Ti2S2SeTe in P3m1 (on the lattice of Zr2S2SeTe) was studied in r2SCAN+rVV10, where its mean distance to the nearest neighbour equals 2.578 Å and its mean distance from the Ti site to its 6 nearest neighbours equals 2.601 Å.
Within r²SCAN, TiNi martensite (+3.6% shear strain between [100] and [010]) is found to have a mean distance to the nearest neighbour of 2.478 Å, a shortest distance from Ti to its first shell of neighbours of 2.478 Å and a longest distance from Ti to its first shell of neighbours of 2.579 Å.
Mg2CdZnSe4 in P-42m (on the lattice of Mg2CdZnS4) was studied in r²SCAN, where its mean distance to the nearest neighbour equals 2.405 Å and its mean distance from the Se site to its 4 nearest neighbours equals 2.446 Å.
Within HSE06, AuRb2Br in R3m (on the lattice of Rb2AuI) is found to have a mean distance to the nearest neighbour of 3.636 Å and a mean distance from the Br site to its 6 nearest neighbours of 3.630 Å.
SiGe in P2_1 (-3% uniaxial strain along [100], other dimensions held) was studied in r²SCAN, where its mean distance to the nearest neighbour equals 2.381 Å, its shortest distance from Ge to its first shell of neighbours equals 2.373 Å and its longest distance from Ge to its first shell of neighbours equals 2.463 Å.
Within r²SCAN, GaAuTe2 in I-42d (on the lattice of AuAlTe2) is found to have a mean distance to the nearest neighbour of 2.674 Å and a mean distance from the Ga site to its 4 nearest neighbours of 2.655 Å.
SnHf2S4TeSe in Cm (+2.25% shear strain between [100] and [010]) was studied in r2SCAN+D3(BJ), where its mean distance to the nearest neighbour equals 2.570 Å, its shortest distance from Te to its first shell of neighbours equals 2.887 Å and its longest distance from Te to its first shell of neighbours equals 2.985 Å.
AlGa3P4 in P3m1 (+1.8% shear strain between [0001] and [1-100]) was studied in HSE06, where its mean distance to the nearest neighbour equals 2.362 Å, its shortest distance from Ga to its first shell of neighbours equals 2.361 Å and its longest distance from Ga to its first shell of neighbours equals 2.377 Å.
Within r²SCAN, orthorhombic platinum monogermanide (+3% biaxial strain in the (001) plane, other dimensions held) is found to have a mean distance to the nearest neighbour of 2.494 Å, a shortest distance from Pt to its first shell of neighbours of 2.494 Å and a longest distance from Pt to its first shell of neighbours of 3.061 Å.
Ga2Cu2YMg in P-3m1 (on the lattice of MgYIr2Ga2) was studied in r²SCAN, where its mean distance to the nearest neighbour equals 2.648 Å and its mean distance from the Cu site to its 7 nearest neighbours equals 2.671 Å.
Within r²SCAN, Rb2Zn2OSe2 in C2/m (+2% uniaxial strain along [100], other dimensions held) is found to have a mean distance to the nearest neighbour of 2.376 Å, a shortest distance from O to its first shell of neighbours of 1.902 Å and a longest distance from O to its first shell of neighbours of 1.902 Å.
Within r²SCAN, Ca2SSe in R-3m (+1.5% biaxial strain in the (0001) plane, other dimensions held) is found to have a mean distance to the nearest neighbour of 2.925 Å, a shortest distance from Ca to its first shell of neighbours of 2.908 Å and a longest distance from Ca to its first shell of neighbours of 2.975 Å.